DFT results

Within HSE06 on r2SCAN geometries, the F-43m phase of BAs with Ge-for-B substitution at 3.12% of the B positions (doping level 1.1×10²¹ cm⁻³) (periodically repeated neutral dopants, lattice constants fixed at the undoped r2SCAN values, no SOC) (remark: this method missed its lab check) is found to have a computed dopant-induced band-gap change ΔEg between host-derived band edges of -0.104 eV.
Within LAK on r2SCAN geometries, Se-substituted 4H-SiC (P63mc, dopant concentration 7.6×10²⁰ cm⁻³, 1.56% of Si positions) (r2SCAN cell dimensions of the dopant-free crystal, periodic neutral dopants, k site 4-fold coordinated by C, local point group 3m, spin-orbit effects excluded) (remark: not checked against measurements; another form is close in energy, and other methods may prefer it; other states lie between the host-like edges) is found to have a computed dopant-induced band-gap change ΔEg between host-derived band edges of -0.118 eV.
Within LAK on r2SCAN geometries, In_Zn-doped Zn2SnO4 (P4122) at 3.12% Zn-site occupancy, 7.7×10²⁰ cm⁻³ (ordered neutral dopants, site CN = 6 (O neighbors), undoped-host lattice (r2SCAN), site sym. 2, w/o SOC) (remark: the same calculation in HSE06 missed its lab check; another form is close in energy, and other methods may prefer it) is found to have a computed dopant-induced band-gap change ΔEg between host-derived band edges of -0.042 eV.
β-Ga2O3 (C2/m) with Y on 1.67% of the Ga sites (6.3×10²⁰ cm⁻³) (periodic array of neutral dopants, site beside 6 O, at the undoped r2SCAN lattice, no spin-orbit coupling) was studied in r²SCAN (remark: the same calculation in HSE06 missed its lab check), where its computed dopant-induced band-gap change ΔEg between host-derived band edges equals 0.069 eV.
MgZnO2 in space group Pmc2₁ doped to 2.6×10²¹ cm⁻³ with Al on the Mg sublattice (12.5% of sites) (long-range-ordered alloy, regularly spaced neutral dopants, constrained to the pristine r2SCAN cell, no SO coupling) was studied in TASK on r2SCAN geometries (remark: the same calculation in HSE06 missed its lab check), where its computed dopant-induced band-gap change ΔEg between host-derived band edges equals -0.200 eV.
GaP:Sn (F-43m, N_Sn = 7.7×10²⁰ cm⁻³, 3.12% of Ga sites) (periodically repeated neutral dopants, lattice constants fixed at the undoped r2SCAN values, no SOC) was studied in r²SCAN (remark: the same calculation in HSE06 missed its lab check), where its computed dopant-induced band-gap change ΔEg between host-derived band edges equals -0.040 eV.
W-doped InGaZnO4 (R3m, 6.25% of Ga sites, 7.7×10²⁰ cm⁻³) (Ga and Zn in separate layers, periodic neutral dopants, undoped r2SCAN lattice, site symmetry 3m, no SOC) was studied in r²SCAN (remark: the same calculation in HSE06 missed its lab check; another form is close in energy, and other methods may prefer it), where its computed dopant-induced band-gap change ΔEg between host-derived band edges equals 0.035 eV.
Within r2SCAN on r2SCAN+rVV10 geometries, 2H-MoTe2 (P63/mmc) with Ta on 2% of the Mo sites (2.6×10²⁰ cm⁻³) (bulk layered crystal, periodic array of neutral dopants, at the undoped r2SCAN+rVV10 lattice, no spin-orbit coupling) (remark: the same calculation in HSE06 missed its lab check) is found to have a computed dopant-induced band-gap change ΔEg between host-derived band edges of -0.015 eV.
the F-43m phase of GaSb with Ge-for-Sb substitution at 6.25% of the Sb positions (doping level 1.1×10²¹ cm⁻³) (regular array of uncharged dopant atoms, r2SCAN+rVV10-optimized cell of the undoped host, spin-orbit effects omitted) was studied in TASK on r2SCAN geometries (remark: the same calculation in HSE06 missed its lab check), where its computed dopant-induced band-gap change ΔEg between host-derived band edges equals -0.058 eV.
Within TASK on r2SCAN geometries, ZnO in the P63mc structure containing 8.8×10²⁰ cerium impurities per cubic centimeter on 2.08% of the zinc lattice positions (periodic array of neutral dopants, undoped r2SCAN lattice, site symmetry m, no SOC) (remark: the same calculation in HSE06 missed its lab check; another form is close in energy, and other methods may prefer it; the relaxation didn't fully converge) is found to have a computed dopant-induced band-gap change ΔEg between host-derived band edges of 0.011 eV.
Within HSE06 on r2SCAN geometries, α-Ga2O3 (R-3c) with Nb on 6.25% of the Ga sites (2.6×10²¹ cm⁻³) (periodic array of neutral dopants, at the undoped r2SCAN lattice, no spin-orbit coupling) (remark: this method missed its lab check; other states lie between the host-like edges) is found to have a computed dopant-induced band-gap change ΔEg between host-derived band edges of 0.301 eV.
AlN (space group P63mc) doped with 1.3×10²¹ cm⁻³ Sb (2.78% of the N sublattice) (periodically repeated neutral dopants, lattice constants fixed at the undoped r2SCAN values, no SOC) was studied in LAK on r2SCAN geometries (remark: the same calculation in HSE06 missed its lab check; other states lie between the host-like edges), where its computed dopant-induced band-gap change ΔEg between host-derived band edges equals 0.033 eV.
Si-doped diamond (Fd-3m) with [Si] = 1.4×10²¹ cm⁻³ (0.781 at.% on C sites) (periodically repeated neutral dopants, lattice constants fixed at the undoped r2SCAN values, no SOC) was studied in LAK on r2SCAN geometries (remark: the same calculation in HSE06 missed its lab check), where its computed dopant-induced band-gap change ΔEg between host-derived band edges equals -0.102 eV.
InAs (F-43m) with Ti on 3.12% of the In sites (5.6×10²⁰ cm⁻³) (periodic array of neutral dopants, at the undoped r2SCAN+rVV10 lattice, site symmetry -42m, no spin-orbit coupling) was studied in TASK on r2SCAN geometries (remark: not checked against measurements; another form is close in energy, and other methods may prefer it; other states lie between the host-like edges), where its computed dopant-induced band-gap change ΔEg between host-derived band edges equals 0.196 eV.
Within LAK on r2SCAN geometries, InP (F-43m) with Sc on 6.25% of the In sites (1.2×10²¹ cm⁻³) (periodic array of neutral dopants, at the undoped r2SCAN+rVV10 lattice, no spin-orbit coupling) (remark: the same calculation in HSE06 missed its lab check) is found to have a computed dopant-induced band-gap change ΔEg between host-derived band edges of 0.267 eV.
Within TASK on r2SCAN+rVV10 geometries, 2H-phase WS2 (P63/mmc) with 2.08% Te-for-S substitution (dopant concentration 7.7×10²⁰ cm⁻³) (periodically doped bulk layered solid, neutral dopants, cell held at the pristine r2SCAN+rVV10 size and shape, no spin-orbit interaction) (remark: the same calculation in HSE06 missed its lab check) is found to have a computed dopant-induced band-gap change ΔEg between host-derived band edges of -0.041 eV.